Calculated properties

trigonal BiPtTe (space group P3m1, trigonal) by r2SCAN+rVV10 → real part of the dielectric constant at a wavelength of 633 nm 1.4, imaginary part of the dielectric function at 633 nm 24
tetragonal Zr₅Ni₄P₄ (space group I4/m, tetragonal) by r2SCAN → real part of the dielectric constant at a wavelength of 633 nm 2.8, imaginary part of the dielectric function at 633 nm 19
tetragonal LaPd₂GaGe (space group P4/nmm, tetragonal) by r2SCAN → real part of the dielectric constant at a wavelength of 633 nm -4.1, imaginary part of the dielectric function at 633 nm 12
tetragonal CaCoRuP₂ (space group I4̄m2, tetragonal) by r2SCAN → real part of the dielectric constant at a wavelength of 633 nm 3.5, imaginary part of the dielectric function at 633 nm 14
TbNiIn (space group P-62m) by r2SCAN → real part of the dielectric constant at a wavelength of 633 nm 2.4, imaginary part of the dielectric function at 633 nm 20
Y8AsP3Te3 (space group R-3m) by r2SCAN+rVV10 → real part of the dielectric constant at a wavelength of 633 nm 4.4, imaginary part of the dielectric function at 633 nm 5.5
Ba7Bi2AsO2 (space group I4/mmm) by r2SCAN+rVV10 → real part of the dielectric constant at a wavelength of 633 nm 9.4, imaginary part of the dielectric function at 633 nm 4.4
Y2PdTe (space group R-3m) by r2SCAN+rVV10 → real part of the dielectric constant at a wavelength of 633 nm 1.9, imaginary part of the dielectric function at 633 nm 4.1
Sc6P2OS3 (space group C2/m) by r2SCAN → real part of the dielectric constant at a wavelength of 633 nm -0.38, imaginary part of the dielectric function at 633 nm 3.6
tetragonal Cu₂AuZn (space group P4/mmm, tetragonal) by r2SCAN → real part of the dielectric constant at a wavelength of 633 nm -12, imaginary part of the dielectric function at 633 nm 5.0
orthorhombic Mg₂CuGa (space group Cmcm, orthorhombic) by r2SCAN → real part of the dielectric constant at a wavelength of 633 nm -11, imaginary part of the dielectric function at 633 nm 22
Cu2AgAu4 (space group Pbam) by r2SCAN → real part of the dielectric constant at a wavelength of 633 nm -10, imaginary part of the dielectric function at 633 nm 9.5